Computed values

1. amorphous Si3N4 surface with 4.3 NH2 nm⁻² and 4.3 NH nm⁻², reaction Mo(cht)(CO)3 → Mo(cht)(CO)2* + CO (Mo(cht)(CO)3 = tricarbonyl(cycloheptatriene)molybdenum) at a full inhibitor layer of butanal (bound by butanal → C4H8O*; 0.9 per nm²), 1.16 nm² slab cell, gas phase at 10 Pa: transition-state theory on HSE06-D3(BJ)//r2SCAN+rVV10 (remark: not checked against measurements; an unconfirmed saddle; its edge-sharing tetrahedra may be unusually reactive; one patch of a glass that a learned potential made; the slab has a lower form; with estimated vibrations) log10 of the net rate per site in s⁻¹ at 150 °C, ignoring competing reactions -7.8, log10 of the net rate per site in s⁻¹ at 250 °C, ignoring competing reactions -6.6, log10 of the net rate per site in s⁻¹ at 350 °C, ignoring competing reactions -5.8
2. amorphous SiO2 with 4.1 OH per nm², reaction Mo(CO)6 → Mo(CO)5* + CO at a full inhibitor layer of methanesulfonic acid (bound by MeSO3H + OH* → CH3SO3* + H2O; 3.4 per nm²), 1.45 nm² cell, gas at 10 Pa: transition-state theory on r2SCAN+rVV10 (remark: not checked against measurements; one patch of a glass that a learned potential made; the slab has a lower form; with estimated vibrations) log10 of the net rate per site in s⁻¹ at 150 °C, ignoring competing reactions -17.9, log10 of the net rate per site in s⁻¹ at 250 °C, ignoring competing reactions -14.6, log10 of the net rate per site in s⁻¹ at 350 °C, ignoring competing reactions -12.3
3. a-Al2O3 slab with 7.2 surface OH per nm², reaction [C5H7O2]* + Ru(tmm)(CO)3 → [C5H7O2]Ru(tmm)(CO)2* + CO (Ru(tmm)(CO)3 = tricarbonyl(trimethylenemethane)ruthenium) at a full inhibitor layer of acetylacetone (enol) (bound by Hacac + OH* → C5H7O2* + H2O; 3.6 per nm²), less one molecule per cell,, 1.11 nm² slab cell, gas phase at 10 Pa: transition-state theory on r2SCAN+rVV10 (remark: not checked against measurements; an unconfirmed saddle; one patch of a glass that a learned potential made; the slab has a lower form; with estimated vibrations) log10 of the net rate per site in s⁻¹ at 150 °C, ignoring competing reactions -19.4, log10 of the net rate per site in s⁻¹ at 250 °C, ignoring competing reactions -16.0, log10 of the net rate per site in s⁻¹ at 350 °C, ignoring competing reactions -13.7
4. bare TiN(100), reaction pyrrole → C4H4N* + H* (by C-H scission, on the surface's metal atoms), 1.16 nm² cell, gas at 10 Pa: transition-state theory on optB88-vdW//r2SCAN+rVV10 (remark: r2SCAN+rVV10 missed its lab check on sticking probabilities; assumes that the H is carried off; with estimated vibrations) log10 of the net rate per site in s⁻¹ at 150 °C, ignoring competing reactions -9.3, log10 of the net rate per site in s⁻¹ at 250 °C, ignoring competing reactions -7.4, log10 of the net rate per site in s⁻¹ at 350 °C, ignoring competing reactions -6.0, log10 of the net rate per site in s⁻¹ at 450 °C, ignoring competing reactions -5.0
5. bare Ru(0001), reaction TaCl5 → TaCl4* + Cl* at a full inhibitor layer of aniline (bound by aniline → C6H6N* + ½ H2; 1.9 per nm²), 1.57 nm² cell, gas at 10 Pa: transition-state theory on r2SCAN+rVV10 (remark: not checked against measurements; a higher saddle may lie on the way; the inhibitors move aside, over an unknown barrier; the product can fall back, so it assumes a further step that takes 1 s; with estimated vibrations) log10 of the net rate per site in s⁻¹ at 250 °C, ignoring competing reactions 2.1, log10 of the net rate per site in s⁻¹ at 400 °C, ignoring competing reactions 1.8, log10 of the net rate per site in s⁻¹ at 550 °C, ignoring competing reactions 1.5
6. a-HfO2 slab with 6.7 surface OH per nm², reaction [C6H5S]* + HfCp(NMe2)3 → NMe2* + [C6H5S]Hf(C5H5)(NMe2)2 (HfCp(NMe2)3 = (cyclopentadienyl)tris(dimethylamido)hafnium) at a full inhibitor layer of benzenethiol (bound by PhSH + OH* → C6H5S* + H2O; 4.2 per nm²), less one molecule per cell,, 1.19 nm² slab cell, gas phase at 10 Pa: transition-state theory on rev-vdW-DF2//r2SCAN+rVV10 (remark: not checked against measurements; from a constrained structure, not a true saddle; one patch of a glass that a learned potential made; with estimated vibrations) log10 of the net rate per site in s⁻¹ at 150 °C, ignoring competing reactions -19.1, log10 of the net rate per site in s⁻¹ at 250 °C, ignoring competing reactions -16.8, log10 of the net rate per site in s⁻¹ at 350 °C, ignoring competing reactions -15.2
7. bare Mo(110), reaction Mo(CO)6 → Mo(CO)5* + CO* at a full inhibitor layer of 1,2,4-triazole (bound by triazole → C2H3N3*; 2.6 per nm²), 1.54 nm² cell, gas at 10 Pa: transition-state theory on optB88-vdW//r2SCAN+rVV10 (remark: not checked against measurements; from a constrained structure, not a true saddle; other bonds change too; the inhibitors move aside, over an unknown barrier; the top may be a constrained point on the way into the layer; with estimated vibrations) log10 of the net rate per site in s⁻¹ at 150 °C, ignoring competing reactions 2.9, log10 of the net rate per site in s⁻¹ at 250 °C, ignoring competing reactions 1.2, log10 of the net rate per site in s⁻¹ at 350 °C, ignoring competing reactions -1.3
8. bare C54-TiSi2(001), reaction [C2H6N]* + Ru(tmm)(CO)3 → [C2H6N]Ru(tmm)(CO)2* + CO (Ru(tmm)(CO)3 = tricarbonyl(trimethylenemethane)ruthenium) at a full inhibitor layer of bis(dimethylamino)dimethylsilane (bound by SiMe2(NMe2)2 → SiC4H12N* + C2H6N*; 1.3 per nm²), 1.57 nm² cell, gas at 10 Pa: transition-state theory on r2SCAN+rVV10 (remark: not checked against measurements; a higher saddle may lie on the way; from a constrained structure, not a true saddle; the constraint may raise the top; the slab has a lower form; the true top may be higher; with estimated vibrations) log10 of the net rate per site in s⁻¹ at 150 °C, ignoring competing reactions -32.1, log10 of the net rate per site in s⁻¹ at 250 °C, ignoring competing reactions -26.4, log10 of the net rate per site in s⁻¹ at 350 °C, ignoring competing reactions -22.5
9. pristine W(110), reaction [C4H7O]* + MoO2Cl2 → Cl* + [C4H7O]MoO2Cl* at a full inhibitor layer of butanal (bound by butanal → C4H7O* + ½ H2; 4.0 per nm²), 1.48 nm² slab cell, gas phase at 10 Pa: transition-state theory on optB88-vdW//r2SCAN+rVV10 (remark: not checked against measurements; a higher saddle may lie on the way; the product can fall back, so it assumes a further step that takes 1 s; with estimated vibrations) log10 of the net rate per site in s⁻¹ at 250 °C, ignoring competing reactions -4.7, log10 of the net rate per site in s⁻¹ at 400 °C, ignoring competing reactions -6.8, log10 of the net rate per site in s⁻¹ at 550 °C, ignoring competing reactions -8.1
10. amorphous TiO2 with 4.1 OH per nm², reaction BuPO3H2 → O2P(OH)Bu* + H* (by O-H scission; BuPO3H2 = butylphosphonic acid), 1.46 nm² cell, gas at 10 Pa: transition-state theory on r2SCAN+rVV10 (remark: this method missed its lab check on sticking probabilities; one patch of a glass that a learned potential made; the product can fall back, so it assumes a further step that takes 1 s) log10 of the net rate per site in s⁻¹ at 150 °C, ignoring competing reactions 2.2, log10 of the net rate per site in s⁻¹ at 250 °C, ignoring competing reactions 1.9, log10 of the net rate per site in s⁻¹ at 350 °C, ignoring competing reactions 1.4, log10 of the net rate per site in s⁻¹ at 450 °C, ignoring competing reactions -0.6
11. hydroxylated m-ZrO2(-111) surface (4.5 bridging OH/nm²), reaction Mo(CO)6 → Mo(CO)5* + CO, 1.33 nm² slab cell, gas phase at 10 Pa: transition-state theory on optB88-vdW//r2SCAN+rVV10 (remark: r2SCAN+rVV10 missed its lab check on sticking probabilities) log10 of the net rate per site in s⁻¹ at 150 °C, ignoring competing reactions -4.8, log10 of the net rate per site in s⁻¹ at 250 °C, ignoring competing reactions -4.0, log10 of the net rate per site in s⁻¹ at 350 °C, ignoring competing reactions -3.4, log10 of the net rate per site in s⁻¹ at 450 °C, ignoring competing reactions -3.0
12. bare Co(0001), reaction Hf(NMe2)4 → Hf(NMe2)3* + NMe2* (Hf(NMe2)4 = tetrakis(dimethylamido)hafnium) at a full inhibitor layer of acetylacetone (enol) (bound by Hacac → C5H7O2* + ½ H2; 2.7 per nm²), less one molecule per cell,, 1.47 nm² cell, gas at 10 Pa: transition-state theory on optB88-vdW//r2SCAN+rVV10 (remark: not checked against measurements; an unconfirmed saddle; the inhibitors move aside, over an unknown barrier; the product can fall back, so it assumes a further step that takes 1 s; with estimated vibrations) log10 of the net rate per site in s⁻¹ at 150 °C, ignoring competing reactions -8.1, log10 of the net rate per site in s⁻¹ at 250 °C, ignoring competing reactions -10.1, log10 of the net rate per site in s⁻¹ at 350 °C, ignoring competing reactions -11.4